Computed values

Q: What does r2SCAN give for Be3N2 in R-3m?
A: The total magnetic moment per atom is 0.00 μB/atom.

Q: What does r2SCAN+U give for Ga2VO4 in Imma?
A: The total magnetic moment per atom is 0.00 μB/atom.

Task: estimate the r2SCAN+U+rVV10 result for (H3O)Fe2O(AsF6)4F in Pm.
Answer: elastic shear modulus 12 GPa and E-modulus 31 GPa

Task: estimate the r2SCAN+rVV10 result for YMgAsSe in Pmmn.
Answer: V/N 22.8 Å³/atom

Task: estimate the r2SCAN result for the (10-11) facet of Rb3BaNi2Ir2O12 in R3m.
Answer: surface energy 0.42 J/m²

Q: What does r2SCAN+rVV10 give for MgZn2Be2Te5 in P1?
A: The V/N is 26.6 Å³/atom.

Q: What does r2SCAN give for Ca3RuInP4 in P2_12_12?
A: The V/N is 22.7 Å³/atom.

Task: estimate the r2SCAN result for TaW2N5 in I4mm.
Answer: V/N 11.4 Å³/atom

Task: estimate the r2SCAN result for GeMo2N4 in R3m.
Answer: V/N 10.8 Å³/atom

Q: What does r2SCAN+U give for Sr2YCoO5 in P-1?
A: The total magnetic moment per atom is 0.00 μB/atom.

Q: What does r2SCAN+rVV10 give for Ru3AlSb4 in P-4n2?
A: The E_form is 0.00 eV atom⁻¹.

Q: What does r2SCAN+rVV10 give for NbCoAs2 in Pnma?
A: The volumetric mass density is 7.81 g cm⁻³, the cohesive energy Ec is 4.76 eV atom⁻¹ and the density of states at the Fermi energy is 0.605 per eV per atom.

Q: What does r2SCAN give for AlPO4 in P6222?
A: The total magnetic moment per atom is 0.00 μB/atom.

Q: What does r2SCAN+rVV10 give for ordered CdTe0.5Se0.5 in R3m?
A: The bulk modulus K is 47 GPa.

Q: What does r2SCAN give for Hf2V5Ni3 in Pmma?
A: The total magnetic moment per atom is 0.01 μB/atom.

Task: estimate the r2SCAN result for TiTaOs8 in Pm.
Answer: theoretical electronic band gap 0.00 eV